According to r2SCAN+rVV10//rev-vdW-DF2, Al(CH3)F* → AlF* + CH3* on D0₂₃ ZrAl3(110) (Al-terminated) (remark: the same calculation in rev-vdW-DF2 missed its lab check; the top lies below the separated reactants or products) has an activation barrier from the adsorbed reactant of 0.54 eV.
At the LAK on r2SCAN geometries level, the F-43m ZnTe host with copper incorporated at 3.12% of the zinc lattice positions (5.6×10²⁰ cm⁻³) (neutral dopants in a periodic supercell, lattice constants fixed at the undoped r2SCAN+rVV10 values, without SOC) (remark: not checked against measurements) shows a dopant scattering potential for holes (rms matrix element times cell volume, between states 0.52 Å⁻¹ apart and 0.21 eV from the band edge) of 120 eV Å³.
At the DFT (PBEsol) level, S on Ge's site next to interstitial F in diamond-cubic Ge in Fd-3m (at the measured lattice, charge +1, C3v symmetry) (remark: the cell may be too small) shows a bond length F-Ge (at the defect, 64-site cell, one k-point) of 1.929 Å and a mean distance from S to 3 Ge neighbours (for the defect's S, 64-site cell, one k-point) of 2.461 Å.
At the ωB97X-D3(BJ) level, gaseous Mg(SiMe3)Cl⁻ (doublet, anion of: chloro(trimethylsilyl)magnesium) shows a Mg-Si distance of 2.637 Å, a Mg-Cl distance of 2.320 Å and a Cl-Mg-Si angle of 113 degrees.
At the DFT (PBEsol) level, the Mn_6 cluster on a 1T-PtSe2 monolayer (lowest-energy isomer identified, without surface reaction) (remark: the same calculation in r2SCAN+rVV10 missed its lab check; rests on an intact structure that is metastable against reacting with the surface; a cluster reacted with the surface in this method; its magnetic state differs between methods; the flat form isn't level) shows a binding energy per atom against free atoms (positive if bound) of 2.68 eV.
According to r2SCAN on HSE06 geometries, the W-Ba pair (W_Hf–Ba_Hf) in monoclinic HfO2 (charge +1, spin 1/2, about C1 symmetry, nucleus: Hf with 8 O at 2.02 to 2.88 Å, 2.17 Å from the atom with the most spin) (remark: a lower, rearranged state exists; the isotropic part lacks core polarization) has an isotropic ¹⁷⁷Hf hyperfine coupling a of -10.0 MHz and an axial ¹⁷⁷Hf hyperfine coupling b (A∥ = a + 2b) of -0.60 MHz.
At the rev-vdW-DF2 level, the band of the Si-O stretch of O bonded to Mo and Si (mixed with the Mo-O stretch of O bonded to Mo and Si; motion of the slab's own bonds; one mode per cell) at the reacting site after the step O-H* + MoO2Cl2 → O-MoO2Cl* + HCl on Si(111) with each topmost Si atom capped by a single OH group (1.2 nm² supercell) (remark: an idealized termination; the product may have lower forms) shows a mean length of the stretching bonds of 1.716 Å.
According to r2SCAN+rVV10 on r2SCAN geometries, one impact of a neutral 75 eV Ar atom on bare Mo(110) (incident along the normal, on a line that passes 0.87 Å from Mo at the top and 0.84 Å from Mo 2.1 Å below the top, slab at 0 K, at the moment of the greatest force on the projectile) (remark: not checked against measurements; one trajectory, not a mean) has a potential energy (relative to the slab at rest and the projectile far away) of 33.46 eV.
At the r2SCAN ΔSCF level, a hydroxyl's O at interstitial H (charge +1) in melt-quenched amorphous InGaZnO4 (quench rate 3 K/ps) (remark: a learned potential made the glass; some sites include a lasting rearrangement of the glass) shows a scatter (1σ) of the core-level O 1s binding-energy shift (over 33 sites) of 0.30 eV.
At the transition-state theory on RPBE//r2SCAN+rVV10 level, the etch step (*O)2Si(OH)2 + H2O(g) → (*O)Si(OH)3 + *OH (H2O breaking the Si-O back bond, with a neighbouring group of the surface as the proton's relay; once the site has reacted with 1 H2O) on α-SiO2 (quartz) (10-10) with 7.6 vicinal Si–OH per nm² (1.31 nm² supercell) (remark: r2SCAN+rVV10 missed its lab check on barriers; a higher saddle may lie on the way) shows a log10 of the rate of crossing the barrier in s⁻¹ (from the gas at 1 Torr, per free site, 25 °C) of -24.5, a log10 of the rate of crossing the barrier in s⁻¹ (from the gas at 1 Torr, per free site, 250 °C) of -13.6, a log10 of the rate of crossing the barrier in s⁻¹ (from the gas at 1 Torr, per free site, 600 °C) of -7.8, a log10 of the rate constant of crossing the barrier in s⁻¹ (from the adsorbed state, 25 °C) of -18.3 and a log10 of the rate constant of crossing the barrier in s⁻¹ (from the adsorbed state, 250 °C) of -5.6.
At the r2SCAN meta-GGA level, an O atom (bonded to 4 Zn; 3.12 Å from the defect) at two interstitial H from a split H2 (charge 0; as one H on metal and a hydroxyl; the metals nearest to either H are Zn at 1.7 Å, Zn at 1.8 Å, Ga at 2.3 Å, Zn at 2.5 Å and In at 2.7 Å) in amorphous phase of In-Ga-Zn-O with 1:3:6 cation stoichiometry (remark: such values missed their lab check; a learned potential made the glass) shows a quadrupole coupling C_Q of ¹⁷O of 1.77 MHz and a field-gradient asymmetry η of 0.63.
According to PBEsol on HSE06 geometries, an Ag dopant on a Si site (Ag_Si) in zinc-blende Si0.5Ge0.5 (an ordered alloy, charge 0, spin 1/2, about Cs symmetry, nucleus: Ge with 3 Si at 2.38 to 2.40 Å and 1 Ag at 2.54 Å, with the most spin, mean of 2 alike) (remark: not the lowest state that a search found; not HSE06's ground state; may be spin-contaminated; sensitive to the k-mesh) has a net spin on the atom (in its Voronoi cell) of 0.151 electrons.
At the r2SCAN on HSE06 geometries level, the Ga-Ga pair (Ga_Si–Ga_Si) in 4H-SiC (4H polytype, charge -1, spin 1/2, on the hexagonal site of Si and the hexagonal site of Si, about Cs symmetry, nucleus: Si with 4 C at 1.82 to 1.90 Å, 1.82 Å from the atom with the most spin) (remark: the isotropic part lacks core polarization) shows an isotropic ²⁹Si hyperfine coupling a of 19.3 MHz and an axial ²⁹Si hyperfine coupling b (A∥ = a + 2b) of -0.12 MHz.
According to r2SCAN+rVV10, the reaction Ge-Se + HCl → Ge-Cl + H-Se of one molecule with one Ge-Se bond in GeSe glass (one 2.4 Å bond taken as typical, in a 98° Ge–Se–Ge linkage with 4 Se on the attacked Ge and 2 Ge on the leaving-group Se, once the product has formed) (remark: a learned potential made the glass) has a Bader charge of the attacked Ge of 1.11 e, a Bader charge of the leaving Se of -0.20 e, a Bader charge of the molecule's Cl of -0.58 e and a Bader charge of the transferred H of -0.04 e.
According to rev-vdW-DF2, the band of the symmetric Hf-N stretch of N bonded to two C and Hf (one mode per cell) at the reacting site after the step O-H* + Hf(NMe2)4 → O-Hf(NMe2)3* + HNMe2 on (111) surface of MgO, hydroxylated with 13.1 bridging OH per nm² (0.9 nm² supercell) (remark: not checked against measurements; the product may have lower forms; less sure, as it couples to atoms that were held) has an infrared intensity (per cell, field normal to the surface) of 2.2 km/mol.
According to r2SCAN meta-GGA, an O atom (bonded to 3 Ga; 3.02 Å from the defect) at interstitial H (charge -1; as H on metal; nearest metals Ga at 1.6 Å, Ga at 2.6 Å, Ga at 2.7 Å, Ga at 2.8 Å and Zn at 2.9 Å) in gallium zinc oxide (amorphous, 5 Ga per 1 Zn) (remark: such values missed their lab check; a learned potential made the glass; usually not the lowest form at this charge) has a quadrupole coupling C_Q of ¹⁷O of 5.55 MHz and a field-gradient asymmetry η of 0.61.
At the PW6B95-D3(BJ)//ωB97X-D3(BJ) level, an intermediate of the gas-phase ligand exchange Ta((CH3)3CN)(N(CH3)2)3 + SiH2Cl2 → Ta((CH3)3CN)(N(CH3)2)2Cl + SiH2ClN(CH3)2 (singlet, with both the old and the new bonds) (remark: not checked against measurements) shows an enthalpy at 298 K relative to the separated reactants of -44.3 kJ/mol.
According to r2SCAN meta-GGA, an Ar interstitial defect (Ar_i) in hexagonal WC in P-6m2, No. 187 (Ar displaces one C atom and takes its lattice site, in equilibrium with Ar at 1 bar, neglecting compound formation) (remark: not checked against measurements; the small cell strains the interstitial, raising its energy) has a log10 of the solubility in Ar atoms per host atom (100 °C) of -231.3, a log10 of the solubility in Ar atoms per host atom (400 °C) of -131.2 and a log10 of the solubility in Ar atoms per host atom (800 °C) of -84.7.
At the optB88-vdW//rev-vdW-DF2 level, the splitting of surface-bound HCOOH into surface-bound HCOO and H on the rhodium (211) surface already carrying 1.7 cyclopentadienyl ligands per square nanometer (1.78 nm² surface supercell) (remark: the same calculation in rev-vdW-DF2 missed its lab check on clean surfaces' barriers; the search may have missed a lower arrangement of the layer; the clean surface's cell may differ in width) shows an energy of the transition state less that on the clean surface, both relative to the gas of -0.11 eV.
At the rev-vdW-DF2 level, solid In2(C8H5F3NO)2(OtBu)4 (C8H5F3NO has SMILES [O-]C(=Cc1ccccn1)C(F)(F)F) (molecular crystal, space group P21/c, 4 formula units per primitive cell, hypothetical packing copied from the Al analogue) (remark: this method missed its lab check on differences between like compounds; this functional's sublimation energies depend on the pseudopotentials) shows a static sublimation energy (no vibrations) of 168.6 kJ/mol, a sublimation enthalpy at 298 K (estimated as the static energy minus 2RT) of 163.7 kJ/mol, an energy to separate the crystal into unrelaxed molecules of 180.2 kJ/mol and an energy change of a free molecule on relaxing from its shape in the crystal of -11.6 kJ/mol.
At the r2SCAN meta-GGA level, cleavage through a sheet of Ag on Cu sites in the (111) plane of cubic Cu in Fm-3m, No. 225 (Ag coverage 6.03 atoms nm⁻² or 1 per 3 primitive 1×1 cells, no net cell charge, cleavage through a 2.06 Å interlayer gap) (remark: this method missed its lab check) shows a change in the relaxed work of separation per Ag atom (its segregation energy from the crystal to the new surface, negative if it embrittles) of -0.56 eV and a relative change in the relaxed work of separation (from the pure crystal's) of -17.1 %.
According to r2SCAN+rVV10, a gain peak (mostly the antisymmetric deformation of CH3 bonded to N) in the infrared difference spectrum (after less before, reacting groups only, field normal to the surface, 20 cm-1 line width) of the step NMe2* → MeN=CH2* + H* (earlier: NMe2 is adsorbed alone) on bare Ru(0001) (1.0 nm² cell) (remark: not checked against measurements; the product may have lower forms) has an infrared intensity gained (per cell, as that of one line of the same height) of 2.9 km/mol.
At the r2SCAN meta-GGA level, an O atom (bonded to 2 In and 2 Zn; 3.26 Å from the defect) at an O vacancy (charge +2; the missing O was bonded to 1 In and 3 Zn; nearest metals Zn at 1.9 Å, Zn at 2.3 Å, Zn at 2.4 Å, In at 2.5 Å and In at 3.3 Å) in indium zinc oxide (amorphous, 2 In per 1 Zn) (remark: not checked against measurements; a learned potential made the glass; without the cell's charged background, about 0.2 eV higher per unit of positive charge; with the core hole its sign may differ) shows an initial-state O 1s binding-energy shift (relative to its element's mean in the defect-free film) of 0.10 eV and an initial-state O 1s binding-energy shift (relative to the same atom without the defect) of -0.06 eV.
According to RPBE, one Nb atom adsorbed on O-covered TiN(111) (1 ML O at the positions of the next N plane) (adsorbed without reacting with the surface) (remark: the same calculation in r2SCAN+rVV10 missed its lab check; an idealized termination) has a binding energy against the free atom (positive if bound) of 4.71 eV.
At the r2SCAN+rVV10 level, vacancy-compensated La-doped ZrO2 in the antipolar Pbca structure, 6.25% La on cation sites, 1.56% V_O on O sites (film constrained in plane to the (111) net of the polar phase, biaxially strained by -1%, own lowest-energy orientation, alloy modeled by one Zr30La2O63 SQS) (remark: not checked against measurements) shows an energy relative to the polar Pca21 film of -5.9 meV per formula unit.
At the r2SCAN meta-GGA level, In_W substitutional defect in amorphous W39Si23N38 (averaged over sites) (remark: a learned potential made the glass) shows a Bader charge of In of 0.69 e, a Bader volume of In of 15.9 Å³, a magnetic moment of In of 0 μB and a distance from In to its nearest atom of 2.28 Å.
According to r2SCAN meta-GGA, interstitial I in TiAlN2 in I41/amd (another low site, I takes a site of N and pushes that atom out, I next to 3 Al and 3 Ti and 11 N, host N displaced off the lattice sites, 0.10 Å from the nearest ideal N site) (remark: not checked against measurements; the small cell strains the interstitial, raising its energy) has a relative energy (above r2SCAN's most stable site, which has I next to 3 Al and 3 Ti and 11 N, host N displaced off the lattice sites; without zero-point energy) of 0.17 eV.
According to r2SCAN meta-GGA, an O atom (bonded to 1 In, 2 Ga and 1 Zn at 1.89 to 2.53 Å) in amorphous phase of In-Ga-Zn-O with 2:1:3 cation stoichiometry (defect-free, melt-quenched sample 6) (remark: such values missed their lab check; a learned potential made the glass) has a quadrupole coupling C_Q of ¹⁷O of -4.22 MHz and a field-gradient asymmetry η of 0.60.
According to rev-vdW-DF2, the reaction H2* → 2 H* on Ni/Si-terminated NiSi(111) precovered with 1.9 (EtCp) per nm² (1.54 nm² surface supercell) has a H-H distance in the transition state (breaking bond) of 0.91 Å, a magnitude of the transition state's imaginary frequency (rigid slab) of 163 cm-1, a net Bader charge on the adsorbate in the transition state of -0.24 e and a zero-point correction to the forward barrier of -0.02 eV.
At the r2SCAN meta-GGA level, Be diffusing by the vacancy mechanism in cubic Al3Sc in Pm-3m, No. 221 (occupying the Al lattice site, associated with a missing Al atom) shows a Bader charge of Be (at the transition state) of -0.07 e, a magnetic moment of Be (at the transition state) of 0 μB, a relaxation volume (at the transition state) of -2.6 Å³, a shortest Be-Al distance (at the transition state) of 2.73 Å and a shortest Be-Sc distance (at the transition state) of 2.83 Å.
At the rev-vdW-DF2 level, loss of a C atom from CC(CF3)O* to the Ir(100) surface, leaving CF3CO* + C* shows a C-C distance in the transition state (breaking bond) of 2.01 Å, a magnitude of the transition state's imaginary frequency (rigid slab) of 341 cm-1, a net Bader charge on the adsorbate in the transition state of -0.81 e and a zero-point correction to the forward barrier of -0.05 eV.
According to HSE06 hybrid DFT, the Ta-Al pair (Ta_Hf–Al_Zr) in ordered Hf0.5Zr0.5O2 in Pc, No. 7 (polar orthorhombic phase, Hf and Zr in alternate (001) planes, charge +1, spin 1/2, about C1 symmetry, nucleus: Zr with 7 O at 2.04 to 2.48 Å, 2.48 Å from the atom with the most spin) (remark: hardly checked against measurements for such a metal; a lower, rearranged state exists; the isotropic part lacks core polarization) has an axial ⁹¹Zr hyperfine coupling b (A∥ = a + 2b) of -0.28 MHz.